DFT results

Crystal, Case, Method, Remark, Result
amorphous ternary oxide containing indium and gallium in a mole ratio of 2 to 1, "O atom (bonded to 3 In at 2.03 to 2.12 Å), pristine, quenched model 1", r2SCAN meta-GGA, such values missed their lab check; a learned potential made the glass, ¹⁷O C_Q 5.07 MHz; electric field gradient asymmetry parameter 0.23
amorphous In-Ga-Zn oxide (In:Ga:Zn = 2:1:3), "O atom (of a hydroxyl; neighbours Zn at 2.23 Å (which has 4 O), Zn at 2.28 Å (5 O), In at 2.35 Å (6 O), In at 2.44 Å (6 O); H at 0.974 Å; 0.97 Å from the defect) at interstitial H (charge -1; as a hydroxyl; nearest metals Zn at 2.5 Å, Zn at 2.6 Å, In at 2.7 Å, In at 2.9 Å and Zn at 2.9 Å)", HSE06 on r2SCAN geometries, "such values missed their lab check; a learned potential made the glass; it may ionize in a larger cell; metals trap two of the electrons, and in HSE06 such forms are almost never as stable as charge +1", ¹⁷O C_Q -6.64 MHz; electric field gradient asymmetry parameter 0.22
amorphous In-Ga-Zn oxide (In:Ga:Zn = 1:2:1), "O atom (bonded to 2 In and 2 Ga; 3.67 Å from the defect) at an O vacancy (charge 0; the missing O was bonded to 1 In, 1 Ga and 1 Zn; nearest metals Ga at 1.6 Å, Zn at 1.8 Å, In at 2.0 Å, Zn at 3.4 Å and Ga at 3.5 Å)", r2SCAN meta-GGA, such values missed their lab check; a learned potential made the glass, ¹⁷O C_Q 3.40 MHz; electric field gradient asymmetry parameter 0.55
amorphous 2:2:1 indium-gallium-zinc oxide, "O atom (bonded to 3 In and 1 Ga; to 2 In and 1 Ga without the defect; 3.49 Å from the defect) at interstitial H (charge +1; as a hydroxyl; nearest metals Zn at 2.3 Å, In at 2.5 Å, Zn at 2.6 Å, In at 2.6 Å and In at 2.8 Å)", HSE06 on r2SCAN geometries, such values missed their lab check; a learned potential made the glass, ¹⁷O C_Q -3.70 MHz
amorphous InGaZnO4, "O atom (bonded to 1 Ga and 3 Zn; 2.77 Å from the defect) at an O vacancy holding one H (charge +1; as H on metal; the missing O was bonded to 3 In and 1 Zn; nearest metals Zn at 1.9 Å, In at 2.0 Å, In at 2.4 Å, In at 2.4 Å and Ga at 3.5 Å)", r2SCAN meta-GGA, such values missed their lab check; a learned potential made the glass, ¹⁷O C_Q -3.26 MHz; electric field gradient asymmetry parameter 0.56
amorphous 2:1:1 indium-gallium-zinc oxide, "O atom (bonded to 2 In, 1 Ga and 1 Zn at 1.83 to 2.27 Å), pristine, quenched model 3", r2SCAN meta-GGA, such values missed their lab check; a learned potential made the glass, ¹⁷O C_Q 2.28 MHz; electric field gradient asymmetry parameter 0.73
amorphous ternary oxide containing indium and zinc in a mole ratio of 1 to 1, "O atom (bonded to 2 In and 2 Zn; to 3 In and 1 Zn without the defect; 2.37 Å from the defect) at an O vacancy holding one H (charge +1; as H on metal; the missing O was bonded to 1 In and 3 Zn; nearest metals Zn at 1.9 Å, Zn at 2.0 Å, Zn at 2.1 Å, Zn at 2.7 Å and In at 3.0 Å)", LAK on r2SCAN geometries, such values missed their lab check; a learned potential made the glass; includes a lasting rearrangement of the glass, ¹⁷O C_Q -2.00 MHz
amorphous In-Ga-Zn oxide (In:Ga:Zn = 1:4:1), "O atom (bonded to 1 In and 2 Ga at 1.86 to 2.09 Å), defect-free, quenched sample 2", LAK on r2SCAN geometries, such values missed their lab check; a learned potential made the glass, ¹⁷O C_Q 4.86 MHz
amorphous 10:1:1 indium-gallium-zinc oxide, "O atom (bonded to 4 In; 3.86 Å from the defect) at interstitial H (charge +1; as a hydroxyl; nearest metals In at 2.5 Å, In at 2.6 Å, In at 2.6 Å, In at 2.9 Å and In at 3.1 Å)", LAK on r2SCAN geometries, such values missed their lab check; a learned potential made the glass, ¹⁷O C_Q -2.77 MHz
amorphous 1:1:2 indium-gallium-zinc oxide, "O atom (bonded to 2 In and 1 Ga; 3.17 Å from the defect) at an O vacancy (charge 0; the missing O was bonded to 1 In, 1 Ga and 2 Zn; nearest metals Zn at 1.8 Å, Ga at 2.1 Å, In at 2.5 Å, Zn at 2.6 Å and Zn at 2.9 Å)", HSE06 on r2SCAN geometries, such values missed their lab check; a learned potential made the glass, ¹⁷O C_Q 3.91 MHz
amorphous Ga2O3, "O atom (bonded to 3 Ga at 1.88 to 2.06 Å), pristine, quenched model 1", LAK on r2SCAN geometries, such values missed their lab check; a learned potential made the glass, ¹⁷O C_Q 4.92 MHz
amorphous 1:3:6 indium-gallium-zinc oxide, "O atom (bonded to 1 In, 2 Ga and 1 Zn at 1.84 to 2.36 Å), pristine, quenched model 2", HSE06 on r2SCAN geometries, such values missed their lab check; a learned potential made the glass, ¹⁷O C_Q 3.49 MHz
amorphous ternary oxide containing indium and gallium in a mole ratio of 1 to 2, "O atom (bonded to 1 In and 2 Ga; 2.89 Å from the defect) at an O vacancy (charge 0; the missing O was bonded to 4 Ga; nearest metals Ga at 1.8 Å, Ga at 2.1 Å, Ga at 2.3 Å, Ga at 2.3 Å and Ga at 3.2 Å)", LAK on r2SCAN geometries, such values missed their lab check; a learned potential made the glass, ¹⁷O C_Q 5.68 MHz
amorphous ternary oxide containing indium and gallium in a mole ratio of 1 to 5, "O atom (bonded to 1 In and 2 Ga; 3.42 Å from the defect) at interstitial H (charge -1; as a hydroxyl; nearest metals Ga at 2.6 Å, Ga at 2.6 Å, In at 2.8 Å, Ga at 3.1 Å and Ga at 3.1 Å)", HSE06 on r2SCAN geometries, "such values missed their lab check; a learned potential made the glass; metals trap two of the electrons, and in HSE06 such forms are almost never as stable as charge +1", ¹⁷O C_Q 6.51 MHz
amorphous In-Ga-Zn oxide (In:Ga:Zn = 4:2:3), "O atom (bonded to 2 In, 1 Ga and 1 Zn; 3.61 Å from the defect) at interstitial H (charge +1; as a hydroxyl; nearest metals Zn at 2.4 Å, In at 2.4 Å, In at 2.7 Å, In at 2.8 Å and In at 3.0 Å)", HSE06 on r2SCAN geometries, such values missed their lab check; a learned potential made the glass, ¹⁷O C_Q 2.62 MHz
amorphous 1:1:4 indium-gallium-zinc oxide, "O atom (bonded to 4 Zn; 2.83 Å from the defect) at an O vacancy holding two H (charge 0; as two H on metals; the missing O was bonded to 2 Ga and 1 Zn; nearest metals Zn at 1.9 Å, Ga at 1.9 Å, Ga at 2.1 Å, Ga at 3.0 Å and Ga at 3.1 Å)", r2SCAN meta-GGA, "such values missed their lab check; a learned potential made the glass; includes a lasting rearrangement of the glass; the sign means little, as η is near 1", ¹⁷O C_Q -1.22 MHz; electric field gradient asymmetry parameter 0.95
amorphous Ga-Zn oxide (Ga:Zn = 1:1), "O atom (bonded to 2 Ga and 2 Zn; 3.00 Å from the defect) at an O vacancy holding one H (charge -1; as H on metal; the missing O was bonded to 1 Ga and 3 Zn; nearest metals Ga at 1.5 Å, Zn at 1.7 Å, Zn at 1.8 Å, Zn at 2.0 Å and Ga at 3.3 Å)", HSE06 on r2SCAN geometries, "such values missed their lab check; a learned potential made the glass; metals trap two of the electrons, and in HSE06 such forms are almost never as stable as charge +1", ¹⁷O C_Q -2.94 MHz
amorphous 3:1:2 indium-gallium-zinc oxide, "O atom (bonded to 3 In and 1 Zn; 2.47 Å from the defect) at interstitial H (charge -1; as a hydroxyl; nearest metals Zn at 2.2 Å, In at 2.5 Å, In at 2.7 Å, Ga at 3.3 Å and Ga at 3.3 Å)", r2SCAN meta-GGA, "such values missed their lab check; a learned potential made the glass; the structure isn't a minimum in HSE06; it may ionize in a larger cell; metals trap two of the electrons, and in HSE06 such forms are almost never as stable as charge +1; includes a lasting rearrangement of the glass", ¹⁷O C_Q 2.00 MHz; electric field gradient asymmetry parameter 0.72
amorphous 5:1:6 indium-gallium-zinc oxide, "O atom (bonded to 2 In and 1 Zn; 3.10 Å from the defect) at an O vacancy holding one H (charge +1; as H on metal; the missing O was bonded to 1 In, 1 Ga and 2 Zn; nearest metals Ga at 1.8 Å, Zn at 2.0 Å, In at 2.1 Å, Zn at 2.7 Å and Zn at 3.0 Å)", HSE06 on r2SCAN geometries, such values missed their lab check; a learned potential made the glass, ¹⁷O C_Q 4.97 MHz
amorphous 1:3:2 indium-gallium-zinc oxide, "O atom (bonded to 1 In, 1 Ga and 1 Zn at 1.84 to 2.05 Å), pristine, quenched model 5", LAK on r2SCAN geometries, "such values missed their lab check; a learned potential made the glass; the sign means little, as η is near 1", ¹⁷O C_Q 4.28 MHz
amorphous In2O3, "O atom (bonded to 4 In at 2.14 to 2.32 Å), pristine, quenched model 3", r2SCAN with semicore states, such values missed their lab check; a learned potential made the glass, ¹⁷O C_Q -1.98 MHz
amorphous 4:1:1 indium-gallium-zinc oxide, "O atom (bonded to 3 In and 1 Zn; 2.81 Å from the defect) at an O vacancy holding one H (charge -1; as H on metal; the missing O was bonded to 3 In and 1 Zn; nearest metals Zn at 1.6 Å, In at 2.1 Å, In at 2.2 Å, In at 3.6 Å and In at 3.7 Å)", r2SCAN meta-GGA, "such values missed their lab check; a learned potential made the glass; it may ionize in a larger cell; metals trap two of the electrons, and in HSE06 such forms are almost never as stable as charge +1; includes a lasting rearrangement of the glass", ¹⁷O C_Q 4.44 MHz; electric field gradient asymmetry parameter 0.19
amorphous 2:3:1 indium-gallium-zinc oxide, "O atom (bonded to 3 In and 1 Ga at 1.90 to 2.30 Å), pristine, quenched model 2", HSE06 on r2SCAN geometries, such values missed their lab check; a learned potential made the glass, ¹⁷O C_Q -2.42 MHz